{"formula": "a-SiO2 with a surface OH coverage of 4.1 per nm²", "case": "reaction O-[C3H9Si]* + AlMe3 → O-AlMe2* + [C3H9Si]Me (AlMe3 = trimethylaluminium) at a full inhibitor layer of (dimethylamino)trimethylsilane (bound by SiMe3(NMe2) + H* → SiC3H9* + C2H7N; 2.8 per nm²), less one molecule per cell,, 10 Pa gas pressure, 1.45 nm² cell", "xc": "transition-state theory on ωB97M-V//r2SCAN+rVV10", "remark": "not checked against measurements; one patch of a glass that a learned potential made; the slab has a lower form; with estimated vibrations", "log10 of the rate constant of the reaction from the adsorbed state in s⁻¹ (250 °C)": -7.0}
{"formula": "a-HfO2 with a surface OH coverage of 6.7 per nm²", "case": "reaction O-[C6H11]* + HfCp(NMe2)3 → O-Hf(C5H5)(NMe2)2* + [C6H11]NMe2 (HfCp(NMe2)3 = (cyclopentadienyl)tris(dimethylamido)hafnium) at a full inhibitor layer of 3-hexyne (bound by hexyne + H* → C6H11*; 2.5 per nm²), 10 Pa gas pressure, 1.19 nm² cell", "xc": "transition-state theory on rev-vdW-DF2//r2SCAN+rVV10", "remark": "not checked against measurements; a higher saddle may lie on the way; an unconfirmed saddle; one patch of a glass that a learned potential made; with estimated vibrations", "log10 of the rate constant of the reaction from the adsorbed state in s⁻¹ (250 °C)": -15.7}
{"formula": "a-Al2O3 with a surface OH coverage of 7.2 per nm²", "case": "reaction Mo(CO)6 → Mo(CO)5* + CO at a full inhibitor layer of benzenethiol (bound by PhSH + OH* → C6H5S* + H2O; 2.7 per nm²), 10 Pa gas pressure, 1.11 nm² cell", "xc": "transition-state theory on rev-vdW-DF2//r2SCAN+rVV10", "remark": "not checked against measurements; an unconfirmed saddle; one patch of a glass that a learned potential made; the slab has a lower form; with estimated vibrations", "log10 of the rate constant of the reaction from the adsorbed state in s⁻¹ (250 °C)": -14.1}
{"formula": "amorphous Si3N4 with 4.3×10¹⁴ cm⁻² NH2 and 4.3×10¹⁴ cm⁻² NH", "case": "reaction N-H* + MoO2Cl2 → N-MoO2Cl* + HCl at a full inhibitor layer of 1,2-ethanedithiol (bound by ethanedithiol + NH2* → C2H5S2* + NH3; 3.4 per nm²), less one molecule per cell,, 10 Pa gas pressure, 1.16 nm² cell", "xc": "transition-state theory on rev-vdW-DF2//r2SCAN+rVV10", "remark": "not checked against measurements; an unconfirmed saddle; its edge-sharing tetrahedra may be unusually reactive; one patch of a glass that a learned potential made; the reference layer relaxed to a lower form; the slab has a lower form; with estimated vibrations", "log10 of the rate constant of the reaction from the adsorbed state in s⁻¹ (400 °C)": 5.9}